First-principles data

## bare Ru(0001), reaction Ru(EtCp)2 → C14H17Ru* + H* (by C-H scission; Ru(EtCp)2 = bis(ethylcyclopentadienyl)ruthenium) at a full inhibitor layer of butanethiol (bound by BuSH → C4H9S* + ½ H2; 5.7 per nm²), less one molecule per cell,, 1.57 nm² cell
optB88-vdW//r2SCAN+rVV10 results
remark: not checked against measurements
reaction energy to the adsorbed products, relative to the separated reactants: -0.23 eV